{"compound": "KS₂Y", "space_group": "P-3m1", "system": "on the lattice of KBiS2", "method": "HSE06 hybrid DFT", "calculated minimum direct band gap [eV]": 4.186}
{"compound": "Cu3SbTe4", "space_group": "C2/m", "method": "HSE12", "V/N [Å^3/atom]": 24.0}